[HSE06] Li2CuO2 [C2/m, monoclinic], sulfur at the oxygen position, site fraction 1/12 (remark: doubtful: it includes the strain energy of another functional's geometry): substitution energy = 2.71 eV
[r2SCAN] wolframite-type GaTaO4 [P2/c], Na substituting for Ga, 1 in 4: a-axis length = 4.609 Å, lattice constant b = 5.708 Å, lattice parameter c = 5.058 Å, doped-site bond distance d_avg, averaged over the 6 nearest neighbours = 2.245 Å, volumetric strain based on volume per atom = 4.613 %
[HSE06] NbPtCu4 [F-43m, cubic], neutral platinum vacancy defect, supercell size: 24 atoms, reference: pure elements (remark: doubtful: it includes the strain energy of another functional's geometry): formation energy E_f = 4.08 eV
[PET-MAD-S 1.6 (machine-learned potential)] Ta4Mo2C5 [C2]: ΔH_f = -0.51 eV per atom